First-principles data

Calculations on PbMnWO6 [P312] (on the lattice of BaMnWO6) with MACE-MPA-0 (machine-learned potential) yield a bulk modulus K of 64 GPa. Calculations on Pb$_{3}$Ge$_{12}$Si [R3m, No. 160] with PET-MAD-S 1.6 (machine-learned potential) yield a bulk modulus K of 54 GPa. Calculations on Cd2Zn2Se3Te [C2] with Stillinger-Weber (force field) yield a bulk modulus K of 60 GPa. With MACE-MPA-0 (machine-learned potential), we obtain for Nb3WMo4 [P4/mmm] a bulk modulus K of 280 GPa. Calculations on Cd3Hg2Se5 [Imm2] with SevenNet-0+D3(BJ) (machine-learned potential) yield a bulk modulus K of 49 GPa. Calculations on Ni4Cu3In3 [P2/m] with r²SCAN yield a bulk modulus K of 124 GPa. Calculations on YTiZrIr$_{2}$ [I$\bar{4}$m2, No. 119] with HSE06 yield a bulk modulus K of 151 GPa. Calculations on Rb$_{3}$CsAg$_{2}$Bi$_{2}$ [Pm, No. 6] with r²SCAN yield a bulk modulus K of 15 GPa. With PBEsol, we obtain for CsScTe$_{2}$ [P6$_{3}$/mmc, No. 194] (on the lattice of RbScTe2) a bulk modulus K of 41 GPa. Calculations on AgCoRhF6 [P312] with PET-OMat-S (machine-learned potential) yield a bulk modulus K of 45 GPa. Calculations on K$_{2}$CuAgHf$_{2}$O$_{6}$ [Amm2, No. 38] with SevenNet-0 (machine-learned potential) yield a bulk modulus K of 51 GPa. Calculations on MoPt3 [Pmmn] with MEAM (force field) yield a bulk modulus K of 257 GPa. Calculations on InAsS$_{3}$Se [P1, No. 1] (on the lattice of InPS3Se) with HSE06 yield a bulk modulus K of 22 GPa. With PBEsol, we obtain for MgPd5Ag2 [I4/mmm] a bulk modulus K of 155 GPa. With PET-OMat-S (machine-learned potential), we obtain for Sc$_{2}$TiC$_{2}$ [C2/m, No. 12] a bulk modulus K of 118 GPa. Calculations on HfPd$_{9}$Ga$_{2}$ [P4/mmm, No. 123] with HSE06 yield a bulk modulus K of 170 GPa. With PBEsol, we obtain for Nb2WAl [P4/mmm] a bulk modulus K of 192 GPa. Calculations on ordered ScP$_{0.5}$As$_{0.5}$ [P6$_{3}$/mmc, No. 194] with HSE06 yield a bulk modulus K of 98 GPa. With PBEsol, we obtain for Hf$_{4}$Si$_{2}$CO [P$\bar{3}$m1, No. 164] a bulk modulus K of 174 GPa. With PBEsol, we obtain for LiSr$_{2}$CuO$_{4}$ [P4/mmm, No. 123] (on the lattice of LiSr2AgO4) a bulk modulus K of 78 GPa. Calculations on Ni$_{2}$FeGaN [P4/mmm, No. 123] with HSE06 yield a bulk modulus K of 164 GPa. With PBEsol, we obtain for TiPt$_{6}$Sn [P4/mmm, No. 123] a bulk modulus K of 243 GPa. With HSE06, we obtain for MgSnBr$_{6}$ [R$\bar{3}$, No. 148] a bulk modulus K of 22 GPa. Calculations on Sc5Zn4Al [P4/mmm] with HSE06 yield a bulk modulus K of 79 GPa. With MACE-MPA-0 (machine-learned potential), we obtain for TiFe6Ge6 [Immm] a bulk modulus K of 148 GPa. With PET-OMat-S (machine-learned potential), we obtain for Ti4CoHg3 [P4/mmm] (remark: doubtful: it relaxed to a cell whose proportions differ from the given one's by over 8%) a bulk modulus K of 110 GPa. Calculations on TaPdHg$_{2}$ [P4/mmm, No. 123] with PET-OMat-S (machine-learned potential) yield a bulk modulus K of 127 GPa. With PET-OMAD-S (machine-learned potential), we obtain for NbW4PtAl2 [Pm] a bulk modulus K of 226 GPa. Calculations on La$_{2}$Rh$_{4}$FeBi$_{3}$ [P$\bar{4}$m2, No. 115] with PET-OMat-S (machine-learned potential) (remark: not the ground state) yield a bulk modulus K of 102 GPa. With SevenNet-l3i5 (machine-learned potential), we obtain for SrAuAg [C2/m] a bulk modulus K of 49 GPa. Calculations on Li$_{2}$HSbS$_{4}$ [P1, No. 1] with MACE-MPA-0 (machine-learned potential) yield a bulk modulus K of 17 GPa. With PBEsol, we obtain for Ba$_{4}$SrCaN$_{2}$Bi$_{2}$ [Cmmm, No. 65] a bulk modulus K of 43 GPa.